Ru self-diffusion along the coincidence interface of Ru(0001) with Ti(0001), matched at 16:13 surface cells, rotated by 13.9°, Ti strained by 2.2% and 2.2% by DFT-r2SCAN (remark: this method missed its lab check; an idealized interface; metastable, as the host can rebuild around the defect) -> V_Ru formation energy 2.04 eV, E^f_SIA (Ru) 0.27 eV